With HSE06, we obtain for the ZnO(110) surface (space group I4cm) (slab thickness = 9.0 Å) a calculated direct band gap of 2.983 eV. Experiment gives bulk ZnO (adamantine, P63mc) a band gap of 3.3 eV (300 K).
With PBEsol, we obtain for the Ti2CeO6(11-20) surface (space group P-31m) (slab thickness = 5.1 Å) a calculated direct band gap of 1.583 eV. In experiments on bulk Ti2CeO6 (C2/m), the band gap is 2.7 eV.